* Sr2Ni4SiGe (P21/m): r2SCAN density 5.667 g/cm³, mean distance to the nearest neighbour 2.498 Å, lattice constant a 5.672 Å, lattice constant b 6.513 Å, lattice constant c 8.102 Å, β of the conventional cell 90.05 °
* Mg8RuRh3Ir2Au2 (Pm): r2SCAN density 9.447 g/cm³, mean distance to the nearest neighbour 2.662 Å, lattice constant a 7.642 Å, lattice constant b 4.412 Å, lattice constant c 7.648 Å, β of the conventional cell 109.5 °
* Bi8Se5S (C2/m): rev-vdW-DF2 density 8.222 g/cm³, mean distance to the nearest neighbour 2.964 Å, lattice constant a 26.83 Å, lattice constant b 4.287 Å, lattice constant c 7.401 Å, β of the conventional cell 95.15 °
* TiNb3Co4Si4 (Pm): r2SCAN density 6.276 g/cm³, mean distance to the nearest neighbour 2.389 Å, lattice constant a 6.664 Å, lattice constant b 3.835 Å, lattice constant c 7.331 Å, β of the conventional cell 107.7 °
* Mg2Cd4Te3Se3 (P1): HSE06 density 4.952 g/cm³, mean distance to the nearest neighbour 2.664 Å, lattice constant a 7.707 Å, lattice constant b 7.710 Å, lattice constant c 7.714 Å, mean distance from Te to its 4 nearest neighbours 2.811 Å
* La3ScI4Br4 (Cm): r2SCAN+D3(BJ) density 4.925 g/cm³, mean distance to the nearest neighbour 2.951 Å, lattice constant a 14.34 Å, lattice constant b 8.396 Å, lattice constant c 10.04 Å, β of the conventional cell 134.0 °
* Ba8SiGeBr8 (P-1): HSE06 density 3.827 g/cm³, mean distance to the nearest neighbour 3.269 Å, lattice constant a 8.493 Å, lattice constant b 9.677 Å, lattice constant c 10.62 Å, mean distance from Si to its 6 nearest neighbours 3.237 Å
* SiGeC2 (Pmn21): r2SCAN density 4.458 g/cm³, mean distance to the nearest neighbour 1.899 Å, lattice constant a 3.149 Å, lattice constant b 5.442 Å, lattice constant c 5.423 Å, mean distance from Si to its 4 nearest neighbours 1.903 Å
* Rb2TeCl4I2 (I4/m): r2SCAN density 3.528 g/cm³, mean distance to the nearest neighbour 2.839 Å, lattice constant a 7.725 Å, lattice constant c 10.95 Å, mean distance from Cl to its nearest neighbour 2.556 Å
* Al3Ga3S6TeSe2 (Cm): HSE06 density 3.571 g/cm³, mean distance to the nearest neighbour 2.321 Å, lattice constant a 12.93 Å, lattice constant b 11.15 Å, lattice constant c 5.460 Å, β of the conventional cell 114.8 °
* Mg3ZnGa2P2N8 (P1): HSE06 density 4.314 g/cm³, mean distance to the nearest neighbour 1.777 Å, lattice constant a 5.080 Å, lattice constant b 5.597 Å, lattice constant c 6.115 Å, mean distance from Mg to its 4 nearest neighbours 2.055 Å
* YAu (P21/m): PBEsol density 10.30 g/cm³, mean distance to the nearest neighbour 2.975 Å, mean distance from Au to its 2 nearest neighbours 2.970 Å
* SnNi2SeS2 (C2/m): PBEsol density 6.158 g/cm³, mean distance to the nearest neighbour 2.319 Å, lattice constant a 12.10 Å, lattice constant b 6.708 Å, lattice constant c 5.040 Å, β of the conventional cell 91.63 °
* Zr3TiW2Si4 (Amm2): r2SCAN density 8.075 g/cm³, mean distance to the nearest neighbour 2.533 Å, lattice constant a 3.724 Å, lattice constant b 9.475 Å, lattice constant c 9.343 Å, mean distance from Ti to its 6 nearest neighbours 2.659 Å
* Fe2Pd2NiPt5 (P1): r2SCAN density 15.76 g/cm³, mean distance to the nearest neighbour 2.630 Å, lattice constant a 4.719 Å, lattice constant b 5.473 Å, lattice constant c 6.066 Å, mean distance from Ni to its 12 nearest neighbours 2.687 Å
* Cs2Fe4Sb3P (Amm2): PBEsol density 6.284 g/cm³, mean distance to the nearest neighbour 2.560 Å, lattice constant a 5.372 Å, lattice constant b 5.374 Å, lattice constant c 16.21 Å, mean distance from P to its 4 nearest neighbours 2.186 Å